DFT results

nickel gallium phosphide NiGa2P3 [#8] by DFT (PBEsol) => formation energy -0.22 eV/atom
CdHg4Se3STe [#20], (010) plane strained biaxially by +2% by PET-MAD-S 1.6 (machine-learned potential) => energy relative to the unstrained cell 2.501 meV/atom, mean in-plane stress, positive in tension 0.655 GPa